Calculated properties

1. bond-breaking step that turns adsorbed AlH(CH₃) into adsorbed Al(CH₃) plus hydrogen adatom on Al/Ru-terminated RuAl(110): rev-vdW-DF2 (remark: this method missed its lab check; the top lies below the separated reactants or products) E_TS − E_IS, with the adsorbed reactant as initial state 0.05 eV
2. reaction Hf(N(CH3)2)3(NH3)(Cp)* → Hf(N(CH3)2)2(NH3)(Cp)* + N(CH3)2* on Hf/N-terminated HfN(100): rev-vdW-DF2 (remark: this method missed its lab check) E_TS − E_IS, with the adsorbed reactant as initial state 0.71 eV
3. dissociation of Ni(CH₃N(CH₃)CH₂CHN(CH₃)CH₃)Cl₂* into NiCl₂* and CH₃N(CH₃)CH₂CHN(CH₃)CH₃* on Al/Ni-terminated NiAl(110): optB88-vdW//rev-vdW-DF2 (remark: the same calculation in rev-vdW-DF2 missed its lab check) E_TS − E_IS, with the adsorbed reactant as initial state 0.33 eV
4. elementary step HCHO* → HCO* + H* on Cl-covered Ir(111) with 7.8 preadsorbed Cl atoms per nm², simulation cell of 1.03 nm² in the surface plane: RPBE//rev-vdW-DF2 (remark: the layer rearranges into a higher form than its reference, and a lower one may exist; an adsorbed state may be short-lived; the search may have missed a lower arrangement of the layer; the reactant is unbound in this method, so this means little) E_TS − E_IS, with the adsorbed reactant as initial state 0.43 eV